Calculated properties

CuFeCoGe2 in Pmma; AM05 (remark: doubtful: it includes the strain energy of another functional's geometry); formation energy: -0.23 eV/atom
Na₃Ba₂CaSb₂Bi in Amm2; HSE06; formation energy: -0.93 eV/atom
Mo-Fe compound MoFe₄ in I4/m; r²SCAN (remark: doubtful: it includes the strain energy of another functional's geometry); formation energy: 0.09 eV/atom
NaCuAgPS₄ in I-4; PET-OMat-S (machine-learned potential); formation energy: -0.47 eV/atom
Na₃AgTe₄O₁₄ in C2/m; SevenNet-0 (machine-learned potential); formation energy: -1.15 eV/atom
Re-Ru compound Re₃Ru in Imm2; PBEsol; formation energy: -0.06 eV/atom
molybdenum tungsten oxide MoWO₃ in R3c; r²SCAN; formation energy: -1.80 eV/atom
FeCo4Al3 in P4/mmm; PBEsol; formation energy: -0.46 eV/atom
Hf₄Zr₄CN in C2/m; PBEsol; formation energy: -0.60 eV/atom
Sr-Pt-In compound SrPtIn in P2₁3; vdW-DF3-opt1 (remark: doubtful: it includes the strain energy of another functional's geometry); formation energy: -0.69 eV/atom
Mn-Pd-Co-Ni compound MnPdCoNi₅ in Amm2; PET-OMat-S (machine-learned potential); formation energy: -0.01 eV/atom
Cd₃Zn₂SeTe₄ in I-4m2; MACE-MPA-0 (machine-learned potential); formation energy: -0.50 eV/atom
copper silver oxide Cu₅AgO₂ in Cm; r²SCAN; formation energy: -0.23 eV/atom
Ir4Rh6Ni3Pt in P1; HSE06; formation energy: 0.07 eV/atom
YTiCu6 in Pmm2; WC (remark: doubtful: it includes the strain energy of another functional's geometry); formation energy: -0.10 eV/atom
lithium copper silver oxide Li₁₀CuAgO₈ in C2/m; r²SCAN; formation energy: -1.72 eV/atom
Mo-Co compound Mo₃Co in Pm-3n; SevenNet-0 (machine-learned potential); formation energy: -0.05 eV/atom
Sc₆CN₂ in C2/m; r²SCAN; formation energy: -1.19 eV/atom
Mg3HfZr2Ni3 in Amm2; r2SCAN+rVV10; formation energy: -0.16 eV/atom
CoAuIn3 in P3m1; BEEF-vdW (remark: doubtful: it includes the strain energy of another functional's geometry); formation energy: 0.03 eV/atom
HfVS₂Se₂ in C2/m, ultrathin sheet, layer number N = 1; HSE06+D3(BJ) (remark: doubtful: it includes the strain energy of another functional's geometry); formation energy: -1.15 eV/atom
Ag-Cu compound AgCu₂ in I4/mmm; HSE06 (remark: doubtful: it includes the strain energy of another functional's geometry); formation energy: 0.07 eV/atom
Mn2FePtNi4 in Cmmm; r²SCAN; formation energy: -0.23 eV/atom
DyCuSb2 in P4/nmm; r²SCAN; formation energy: -0.71 eV/atom